DFT results

Crystal  Symmetry  Functional  Result
Ba4PdSn  C2/c  r2SCAN meta-GGA  plasma frequency 1.47 eV; rms Fermi velocity 2.28 ×10⁵ m/s; resistivity times mean free path 56.7 ×10⁻¹⁶ Ω m²; lowest plasma frequency 1.19 eV; highest plasma frequency 1.68 eV; resistivity times mean free path along best axis 47.0 ×10⁻¹⁶ Ω m²
monoclinic Np₂TlRb₃Se₆  No. 12  r2SCAN+rVV10 shifted to the HSE06 gap  theoretical onset above band gap 0.21 eV; onset of direct absorption at 10 per μm 2.60 eV; direct absorption at 589 nm 6.7 per μm; efficiency of an ideal solar cell 0.5 μm thick by direct absorption 26.5 %
monoclinic Cu₅Pd₂La₄  No. 10  r2SCAN meta-GGA  formation energy -0.3 eV/atom
monoclinic PaLi₃I₂Cl₆  No. 12  r2SCAN+rVV10  formation energy -1.9 eV/atom
monoclinic TcVSe₄  No. 8  r2SCAN+rVV10  electrons per atom (filled shells, V 3d) 3.9; band centre from the Fermi level (filled shells, V 3d) -2.32 eV; electrons per atom (filled shells, Tc 4d) 5.8; band centre from the Fermi level (filled shells, Tc 4d) -2.99 eV; electrons per atom (filled shells, Se 4p) 4.3; band centre from the Fermi level (filled shells, Se 4p) -3.43 eV
tetragonal GdLiCl₄  No. 88  r2SCAN meta-GGA  mean Bader charge (Li) 0.91 e; mean Bader charge (Gd) 2.15 e; mean Bader charge (Cl) -0.76 e
tetragonal Ga₅Mn₂Ti  No. 139  r2SCAN meta-GGA  log moment slope with log volume 1.46; hydrostatic bulk modulus 98.2 GPa
Ag4SiSe4  Cm  r2SCAN shifted to the HSE06 gap  theoretical onset above band gap 0.64 eV; onset of direct absorption at 10 per μm 2.14 eV; direct absorption at 589 nm 8.6 per μm; efficiency of an ideal solar cell 0.5 μm thick by direct absorption 16.0 %